Fe4Pt4NiPd3 intermetallic (P1) by PBE => density of states N(E) averaged over approximately EF ± 0.4 eV 0.880 states/eV per atom, spin polarisation in the vicinity of the Fermi level -49.31 %, maximum site-projected spin moment 3.096 Bohr magnetons, energy relative to the composition-weighted average of FePtNi and FePtPd in their Cm forms 19.11 meV/atom
BaHfSe6 (barium hafnium selenide), ultrathin sheet by PBEsol (remark: doubtful) => density of states N(E) averaged over approximately EF ± 0.4 eV 0.352 states/eV per atom